According to DD-r2SCANH, Sn substituting for S in GeS2 (P42/nmc) (1 in 16) has a calculated largest energy gap near the Fermi level of 1.644 eV and a calculated energy gap between occupied and unoccupied states of 1.644 eV. Measurements on undoped GeS2 (amorphous) find an optical gap of 3.07 eV (298 K, Tauc gap).

According to HSE12, Fe substituting for Si in orthorhombic ZnSiN2 (Pna21) (1 in 8) has a calculated largest energy gap near the Fermi level of 2.357 eV, a calculated energy gap between occupied and unoccupied states of 1.301 eV, a net magnetic moment of the simulation cell (spin only) of 4 Bohr magnetons and a max. atomic spin moment m$_{s}$ of 3.504 Bohr magnetons.